DFT results

We ran hybrid DFT (HSE06) on Ti on Hf's site next to interstitial O in monoclinic HfO2 (P21/c) (in its lowest form at each charge) (remark: not checked against measurements) and found that its (+/0) level relative to the valence band maximum is 1.24 eV, its linear pressure coefficient of ε(+1/0) − E_VBM is -31 meV/GPa and its rate of change with pressure of E_C − E_T for the (+1/0) level is 31 meV/GPa.